DFT (r2SCAN) run on orthorhombic HgGePAs (I2₁2₁2₁), with the lattice vectors of CdGePAs finished: nearest-neighbor distance averaged over all atoms = 2.429 Å, average Hg-site bond length (4 nearest neighbors) = 2.600 Å
DFT (r2SCAN) run on rhombohedral Sr₂IrGe (R3m), with the lattice vectors of Sr₂NiGe finished: nearest-neighbor distance averaged over all atoms = 2.833 Å, average Ir-site bond length (3 nearest neighbors) = 2.438 Å
r2SCAN+rVV10 run on Ge2SSe2Te (P3m1), on the lattice of Pt2SSe2Te finished: nearest-neighbor distance averaged over all atoms = 2.603 Å, average Ge-site bond length (6 nearest neighbors) = 2.621 Å
HSE06+D3 run on PbCdBr2I2 (C2/m), +1.12% shear strain between [010] and [001] finished: nearest-neighbor distance averaged over all atoms = 2.924 Å, smallest first-neighbour distance of iodine = 2.994 Å, largest I–ligand distance in the first coordination shell = 3.235 Å
hybrid DFT (HSE06) run on tetragonal Ba₄PBiO (I4mm), [100], [001] shear strain component = +1.5% finished: nearest-neighbor distance averaged over all atoms = 2.894 Å, smallest first-neighbour distance of barium = 2.520 Å, largest Ba–ligand distance in the first coordination shell = 3.209 Å
DFT (r2SCAN) run on PtPdNi2Si2 (P4mm), +1.6% uniaxial strain along [001], other dimensions held finished: nearest-neighbor distance averaged over all atoms = 2.339 Å, smallest first-neighbour distance of platinum = 2.402 Å, largest Pt–ligand distance in the first coordination shell = 2.998 Å
DFT (r2SCAN) run on tetragonal Ba₄AuZn (P4/mmm), with the lattice vectors of Ba₄CuZn finished: nearest-neighbor distance averaged over all atoms = 3.442 Å, average Au-site bond length (8 nearest neighbors) = 3.427 Å
DFT (r2SCAN) run on orthorhombic ordered Mo₀.₂₅W₀.₇₅ (Immm), (010)-plane biaxial strain: +2%, cell clamped out of plane finished: nearest-neighbor distance averaged over all atoms = 2.759 Å, smallest first-neighbour distance of molybdenum = 2.759 Å, largest Mo–ligand distance in the first coordination shell = 2.796 Å
DFT (r2SCAN) run on trigonal HfMo₂Si₂C₅ (P3m1), with the lattice vectors of TiMo₂Si₂C₅ finished: nearest-neighbor distance averaged over all atoms = 1.930 Å, average Hf-site bond length (4 nearest neighbors) = 2.091 Å
DFT (r2SCAN) run on orthorhombic Ta₂NbWCu₂ (Cmmm), with the lattice vectors of Ta₂NbWRu₂ finished: nearest-neighbor distance averaged over all atoms = 2.743 Å, average Cu-site bond length (14 nearest neighbors) = 2.937 Å
DFT (r2SCAN) run on TiIr2Au (P4/mmm), on the lattice of TiIr2Cu finished: nearest-neighbor distance averaged over all atoms = 2.652 Å, average Au-site bond length (12 nearest neighbors) = 2.689 Å
DFT (r2SCAN) run on tetragonal La₃FeGe (P4mm) (remark: doubtful) finished: nearest-neighbor distance averaged over all atoms = 2.675 Å
DFT (r2SCAN) run on rhombohedral ordered Mg₀.₅Zn₀.₅Te (R3m), (0001)-plane biaxial strain: +1.5%, cell clamped out of plane finished: nearest-neighbor distance averaged over all atoms = 2.711 Å, smallest first-neighbour distance of zinc = 2.669 Å, largest Zn–ligand distance in the first coordination shell = 2.728 Å
DFT (r2SCAN) run on trigonal CsNaMoCl₆ (P312), (0001)-plane biaxial strain: +2.4%, cell clamped out of plane finished: nearest-neighbor distance averaged over all atoms = 2.576 Å, smallest first-neighbour distance of sodium = 2.847 Å, largest Na–ligand distance in the first coordination shell = 2.847 Å
DFT (r2SCAN) run on Sn2Si3 (R3m), on the lattice of Ge2Si3 finished: nearest-neighbor distance averaged over all atoms = 2.354 Å, average Sn-site bond length (4 nearest neighbors) = 2.421 Å
DFT (r2SCAN) run on Sb2ScAlO6 (R3m), +1.5% shear strain between [1-100] and [0001] finished: nearest-neighbor distance averaged over all atoms = 1.954 Å, smallest first-neighbour distance of scandium = 1.996 Å, largest Sc–ligand distance in the first coordination shell = 2.283 Å
DFT (r2SCAN) run on hexagonal Pt₃Sn (P6₃/mmc), with the lattice vectors of Ni₃Sn finished: nearest-neighbor distance averaged over all atoms = 2.591 Å, average Pt-site bond length (12 nearest neighbors) = 2.607 Å
DFT (r2SCAN) run on tetragonal Si₅C (I4̄m2), with the lattice vectors of Ge₅C finished: nearest-neighbor distance averaged over all atoms = 2.272 Å, average Si-site bond length (4 nearest neighbors) = 2.340 Å
DFT (r2SCAN) run on tetragonal Ti₂GaSb₃ (P4̄m2), with the lattice vectors of Zr₂GaSb₃ finished: nearest-neighbor distance averaged over all atoms = 2.914 Å, average Ti-site bond length (9 nearest neighbors) = 3.010 Å
DFT (r2SCAN) run on rhombohedral CaIn₂P₂ (R3̄m), with the lattice vectors of BaIn₂P₂ finished: nearest-neighbor distance averaged over all atoms = 2.784 Å, average Ca-site bond length (6 nearest neighbors) = 3.098 Å
hybrid DFT (HSE06) run on rhombohedral Pb₃ZnSe₂Te₂ (R3̄m), with the lattice vectors of Pb₃CdSe₂Te₂ finished: nearest-neighbor distance averaged over all atoms = 3.073 Å, average Zn-site bond length (6 nearest neighbors) = 2.874 Å
DFT (r2SCAN) run on AgInSn2 (P4/mmm), +4.5% shear strain between [100] and [001] finished: nearest-neighbor distance averaged over all atoms = 3.087 Å, smallest first-neighbour distance of silver = 3.015 Å, largest Ag–ligand distance in the first coordination shell = 3.304 Å
DFT (r2SCAN) run on monoclinic BaAs₃ (C2/m), (001)-plane biaxial strain: +1.6%, cell clamped out of plane finished: nearest-neighbor distance averaged over all atoms = 2.673 Å, smallest first-neighbour distance of barium = 3.307 Å, largest Ba–ligand distance in the first coordination shell = 3.814 Å
DFT (r2SCAN) run on Ge5SSe3Te (R3m), +1% biaxial strain in the (0001) plane, other dimensions held finished: nearest-neighbor distance averaged over all atoms = 2.655 Å, smallest first-neighbour distance of tellurium = 2.769 Å, largest Te–ligand distance in the first coordination shell = 3.289 Å